* amorphous phase of InGaZnO$_4$ (3 K/ps quench), O atom (bonded to 1 Ga and 3 Zn; 3.06 Å from the defect) at an O vacancy (charge 0; the missing O was bonded to 2 In and 1 Zn; nearest metals Zn at 1.6 Å, In at 1.9 Å, In at 1.9 Å, Ga at 3.3 Å and Zn at 3.6 Å): LAK on r2SCAN geometries (remark: such values missed their lab check; a learned potential made the glass) ¹⁷O C_Q -2.58 MHz